DFT results

HSE06 gives SnAl2ZnN4 [Pc] a lattice thermal conductivity in its best direction at 300 K by the Boltzmann equation in HSE06 of 58.44 W/(m K).

r2SCAN predicts that Os3O8 [Cmmm] has a shear modulus of 103 GPa and a Young's modulus of 272 GPa.

PBEsol predicts that AlLa2I3 [P-3m1] has a formation energy of -1.19 eV/atom.

r2SCAN predicts that the (1 0 0) scandium nickel borocarbide surface [P4/mmm] (without spin polarization) (remark: perhaps lowered by a distortion) has a surface energy of 0.72 J/m2.